Simulation summary

Compound & Symmetry & Case & Theory & Remark & Minimum H ion energy to give the threshold recoil (for any lasting damage) [eV] & Minimum He ion energy to give the threshold recoil (for any lasting damage) [eV] & Minimum B ion energy to give the threshold recoil (for any lasting damage) [eV] & Minimum F ion energy to give the threshold recoil (for any lasting damage) [eV] & Minimum Ar ion energy to give the threshold recoil (for any lasting damage) [eV] & Minimum As ion energy to give the threshold recoil (for any lasting damage) [eV] \\
\hline
gallium arsenide (GaAs) & F$\bar{4}$3m, No. 216 & As knock-on, [-0.2 -1 -0.57] recoil in a 144-atom cell at 0 K, 4-fold Ga coordination, launched 29° from the vector to a bonded neighbour, initial line of flight passing 1.2 Å from the Ga atom 2.1 Å ahead & r2SCAN molecular dynamics & not checked against measurements; from the kinematics of one head-on collision with a free atom & 412 & 112 & 49.0 & 33.5 & 23.8 & 21.6 \\
alumina (Al$_2$O$_3$) & - & Al knock-on, corundum-type, 190-atom simulation cell at 0 K, primary knock-on atom bonded to 6 O, launched towards one of them ~3° off the bond, 3° off the vector to a bonded neighbour, 115° from [0001], aimed 0.1 Å off the centre of the O atom 1.9 Å ahead & r2SCAN molecular dynamics & this method missed its lab check in oxides; from the kinematics of one head-on collision with a free atom & 269 & 83.1 & 45.8 & 38.6 & 38.9 & 48.0 \\